DFT results

r²SCAN gives BiPd6Tm in Fm-3m (remark: 4f levels left out) a calculated band gap E_g of 0.00 eV.

HSE gives GaCu2BS4 in I-4 a calculated band gap E_g of 3.10 eV.

r2SCAN+rVV10 gives GeIrSe in P21 a calculated band gap E_g of 0.96 eV.

evGW0 gives MgBe2P2 in P-3m1 a calculated band gap E_g of 1.75 eV.

r²SCAN predicts that ordered Y5Ge1.5Si1.5 in P-62m has a calculated band gap E_g of 0.00 eV.

HSE gives ZrRb4Se4 in P42/nmc a calculated band gap E_g of 3.66 eV.

DD-r2SCANH with spin-orbit coupling gives Mg2HgZn2Se5 in C2 a calculated band gap E_g of 2.63 eV.

HSE gives Cu2ZnSiS4 in Pc a calculated band gap E_g of 3.06 eV. Experiment gives Cu2ZnSiS4 (wurtz-stannite, Pmn21) a band gap of 3.1 eV (indirect, E parallel to c, extrapolated to 0 K).

HSE predicts that Ca16N8SeF7 in P-1 has a calculated band gap E_g of 0.61 eV.

r²SCAN gives Co3Mg2Si in R-3m a calculated band gap E_g of 0.00 eV.

r2SCANh predicts that AgBSe2 in I-42d has a calculated band gap E_g of 2.69 eV.

r²SCAN gives YSb15O24 in Pm a calculated band gap E_g of 2.79 eV.

DD-r2SCANH with spin-orbit coupling gives Pb2ZrS4 in Pbam a calculated band gap E_g of 1.55 eV.

G0W0 with spin-orbit coupling gives Hg2Cd2ZnTe5 in C2 a calculated band gap E_g of 0.82 eV.

HSE predicts that In2Te3 in P-3m1 has a calculated band gap E_g of 0.00 eV. Experimentally, In2Te3 (sphalerite, F-43m) has a band gap of 1.04 eV.

HSE gives ThTl4Te4 in C2/m a calculated band gap E_g of 1.75 eV.

HSE gives CaAg2O4 in I41/a a calculated band gap E_g of 2.59 eV.

HSE06+D3 gives half-Heusler BeLiSb a calculated band gap E_g of 1.53 eV.

r2SCAN+rVV10 predicts that Be2CdTe3 in Fdd2 has a calculated band gap E_g of 2.29 eV.

r²SCAN gives HgNi2Hf2 in Cmmm a calculated band gap E_g of 0.00 eV.

r2SCANh gives CuBiOTe in P4/nmm a calculated band gap E_g of 0.55 eV. Experimentally, it has a band gap of 0.4 eV (approximate value).

HSE predicts that Ba4YCuW2O12 in P4/mmm has a calculated band gap E_g of 1.40 eV.

r²SCAN gives Al15Ca2Sr2 in R-3m a calculated band gap E_g of 0.00 eV.

GW (G0W0@r2SCAN) gives chalcopyrite CdGeP2 (start: r²SCAN) a calculated band gap E_g of 1.65 eV. In experiments on CdGeP2 (I-42d), the band gap is 1.72 eV (chalcopyrite).